## V_O point defect at the 180° DW on (100) in o-HfO2 (Pca2_1), with the tetragonal pattern kept and the polar layers in register, charge +1, defect at (0.25, 0.75, 0.25) of the non-polar parent's cell, 3-fold O site, one defect per 51 Å² of wall, wall moving with oxygen staying in its cation tetrahedron
PBEsol on r2SCAN+rVV10 geometries results
remark: not checked against measurements; the wall slides freely from some places; the fixed cell favours places midway through a step; depends on the cell's width; uncorrected for its images' field, which can attract the wall
energy barrier for the domain wall to step through the defect in the easier direction: 0.087 eV
activation energy for the domain wall to step through the defect (harder direction): 0.094 eV
largest overall uphill energy for the domain wall to get past the defect, easier of the two directions: 0.515 eV
largest overall uphill energy for the domain wall to get past the defect, harder of the two directions: 0.519 eV

## W on the Hf sublattice at the 180° domain boundary on (100) in polar orthorhombic HfO2 (Pca2_1, No. 29), with the tetragonal pattern kept and the polar layers in register, charge +2, defect at (0, 0, 0) of the non-polar parent's cell, one defect per 51 Å² of wall, wall moving with oxygen staying in its cation tetrahedron
LDA on r2SCAN+rVV10 geometries results
remark: not checked against measurements; the fixed cell favours places midway through a step; depends on the cell's width; uncorrected for its images' field, which can attract the wall
energy barrier for the domain wall to step through the defect in the easier direction: 0.650 eV
activation energy for the domain wall to step through the defect (harder direction): 0.653 eV
largest overall uphill energy for the domain wall to get past the defect, easier of the two directions: 0.650 eV
largest overall uphill energy for the domain wall to get past the defect, harder of the two directions: 0.653 eV